DFT results

We ran HSE on SrPdO2 [P4/mmm, no. 123] and found that its net spin moment is 0.00 Bohr magnetons per atom.
When Fe3VO7 [R3m, no. 160] is calculated with r²SCAN+U, the net spin moment is 0.00 Bohr magnetons per atom.
When antiperovskite Rb3AuO [Pm-3m] is calculated with GGA-PBE, the net spin moment is 0.00 Bohr magnetons per atom.
We ran r²SCAN+rVV10 on Cs2TiS4 [Cmcm, no. 63] and found that its net spin moment is 0.00 Bohr magnetons per atom.
When PbTiGeO5 [Aem2, no. 39] is calculated with r²SCAN, the net spin moment is 0.00 Bohr magnetons per atom.
We ran r²SCAN on LaRhTe [Pnma, no. 62] and found that its net spin moment is 0.00 Bohr magnetons per atom.
When FeAlRh2O6 [P-6m2, no. 187] is calculated with r²SCAN+U, the net spin moment is 0.00 Bohr magnetons per atom.
When AlAsO3 [R-3] is calculated with r²SCAN+rVV10, the net spin moment is 0.00 Bohr magnetons per atom.
We ran r²SCAN+rVV10 on YKrCl3 [Pm-3m] and found that its net spin moment is 0.00 Bohr magnetons per atom.
When Ga2HfTe4 [R-3m] is calculated with r²SCAN, the net spin moment is 0.00 Bohr magnetons per atom.
We ran r²SCAN on Na3ScO3 [P63/mcm, no. 193] and found that its net spin moment is 0.00 Bohr magnetons per atom.
We ran HSE on MnZn2As2 [Pmmn] and found that its net spin moment is 0.00 Bohr magnetons per atom.
When CuBeP [F-43m, no. 216] is calculated with GGA-PBE, the net spin moment is 0.00 Bohr magnetons per atom.
When AgCoCl3 [P3m1, no. 156] is calculated with r²SCAN+rVV10 (remark: the magnetic order is undecided), the net spin moment is 0.60 Bohr magnetons per atom.
We ran GGA-PBE on inverse spinel nickel cobalt oxide [Imma, no. 74] and found that its net spin moment is 0.00 Bohr magnetons per atom. In experiments on NiCo2O4 (spinel, Fd-3m), the saturation moment per atom is 0.214 μB.
When Li5Ni8Al5O18 [Pm] is calculated with r²SCAN+U, the net spin moment is 0.00 Bohr magnetons per atom.